DFT results

Compound  Case  Theory  Remark  Result
gaseous SnEtCl3  name: trichloro(ethyl)tin  PBE0-D3(BJ)//ωB97X-D3(BJ)  not checked against measurements  ionization energy without geometry relaxation 10.43 eV; adiabatic IP 9.70 eV; EA_v 0.37 eV; electron affinity E(optimized neutral) − E(optimized anion) 1.79 eV; anion vertical electron detachment energy (VEDE) 3.11 eV
gaseous Rh(cod)  name: (1,5-cyclooctadiene)rhodium  PBE0-D3(BJ)//ωB97X-D3(BJ)  not checked against measurements  ionization energy without geometry relaxation 6.01 eV; adiabatic IP 5.91 eV
gaseous CrCp2  name: bis(cyclopentadienyl)chromium  r2SCAN-D4//ωB97X-D3(BJ)  -  ionization energy without geometry relaxation 5.48 eV; adiabatic IP 5.43 eV
gaseous Cu(acac)(SMe2)  name: (acetylacetonato)(dimethyl sulfide)copper  B2GP-PLYP-D3(BJ)//ωB97X-D3(BJ)  not checked against measurements; the double hybrid and the other functionals disagree  ionization energy without geometry relaxation 8.09 eV; adiabatic IP 7.38 eV
gaseous SnMe3(OPh)  name: trimethyl(phenoxo)tin  PBE0-D3(BJ)//ωB97X-D3(BJ)  not checked against measurements  ionization energy without geometry relaxation 7.62 eV; adiabatic IP 7.22 eV; electron affinity E(optimized neutral) − E(optimized anion) 0.17 eV; anion vertical electron detachment energy (VEDE) 1.95 eV
gaseous AlMe2  name: dimethylaluminium  r2SCAN-D4//ωB97X-D3(BJ)  not checked against measurements  ionization energy without geometry relaxation 7.09 eV; EA_v 0.44 eV; electron affinity E(optimized neutral) − E(optimized anion) 0.72 eV; anion vertical electron detachment energy (VEDE) 0.94 eV
gaseous IrO3  name: iridium trioxide  PBE0-D3(BJ)//ωB97X-D3(BJ)  not checked against measurements; the double hybrid and the other functionals disagree  ionization energy without geometry relaxation 10.91 eV; adiabatic IP 10.69 eV; anion vertical electron detachment energy (VEDE) 3.46 eV
gaseous ReBr  name: rhenium monobromide  PBE0-D3(BJ)//ωB97X-D3(BJ)  not checked against measurements; a ground state's spin is unsure  ionization energy without geometry relaxation 7.86 eV; adiabatic IP 7.58 eV; EA_v 1.66 eV; electron affinity E(optimized neutral) − E(optimized anion) 1.69 eV
gaseous Sn(acac)2  name: bis(acetylacetonato)tin  r2SCAN-D4//ωB97X-D3(BJ)  not checked against measurements  ionization energy without geometry relaxation 7.97 eV; adiabatic IP 7.27 eV; electron affinity E(optimized neutral) − E(optimized anion) 0.48 eV; anion vertical electron detachment energy (VEDE) 1.04 eV
gaseous TaOF  name: fluorooxotantalum  PBE0-D3(BJ)//ωB97X-D3(BJ)  not checked against measurements  ionization energy without geometry relaxation 8.26 eV; adiabatic IP 8.12 eV; EA_v 1.43 eV; electron affinity E(optimized neutral) − E(optimized anion) 1.59 eV
gaseous Sn(SH)  name: (sulfanyl)tin  PBE0-D3(BJ)//ωB97X-D3(BJ)  not checked against measurements  ionization energy without geometry relaxation 7.08 eV; adiabatic IP 7.05 eV; EA_v 1.04 eV; electron affinity E(optimized neutral) − E(optimized anion) 1.18 eV; anion vertical electron detachment energy (VEDE) 1.24 eV
gaseous Al(EtCp)Me  name: (ethylcyclopentadienyl)(methyl)aluminium  r2SCAN-D4//ωB97X-D3(BJ)  not checked against measurements  ionization energy without geometry relaxation 6.07 eV; adiabatic IP 4.98 eV; EA_v 0.13 eV; adiabatic electron affinity (AEA) for forming the rearranged anion 0.84 eV; anion VDE (rearranged anion structure) 1.75 eV
gaseous Ir(NMe2)3  name: tris(dimethylamido)iridium  r2SCAN-D4//ωB97X-D3(BJ)  not checked against measurements  ionization energy without geometry relaxation 6.49 eV; adiabatic IP 6.49 eV; electron affinity E(optimized neutral) − E(optimized anion) -0.09 eV; anion vertical electron detachment energy (VEDE) 0.84 eV
gaseous PEt2  name: diethylphosphorus  CCSD(T)//ωB97X-D3(BJ)  not checked against measurements  ionization energy without geometry relaxation 7.94 eV; adiabatic IP 7.46 eV; EA_v 0.65 eV; electron affinity E(optimized neutral) − E(optimized anion) 0.82 eV; anion vertical electron detachment energy (VEDE) 0.87 eV
gaseous SiMe2(NCO)  name: (isocyanato)dimethylsilicon  B2GP-PLYP-D3(BJ)//ωB97X-D3(BJ)  not checked against measurements  ionization energy without geometry relaxation 7.66 eV; adiabatic IP 6.49 eV; EA_v 0.74 eV; electron affinity E(optimized neutral) − E(optimized anion) 1.45 eV; anion vertical electron detachment energy (VEDE) 2.12 eV
gaseous SiH2I2  name: diiodosilane  r2SCAN-D4//ωB97X-D3(BJ)  this method's mean absolute error is over its lab check's limit  ionization energy without geometry relaxation 9.25 eV